- LiAuSe in Fddd: r2SCAN shifted to the HSE06 gap calculated onset energy in excess of the band gap Eg 0.41 eV, direct absorption onset at α = 10 μm⁻¹ 3.36 eV, direct-transition absorption coefficient α(589 nm) 0.00 per μm, ideal solar cell efficiency η (thickness L = 0.5 μm, direct absorption) 6.6 %
- CsCeCu2Cl8 in C2/m: r2SCAN+U shifted to the HSE06 gap calculated onset energy in excess of the band gap Eg 0.00 eV, direct absorption onset at α = 10 μm⁻¹ 2.19 eV, direct-transition absorption coefficient α(589 nm) 0.00 per μm, ideal solar cell efficiency η (thickness L = 0.5 μm, direct absorption) 10.8 %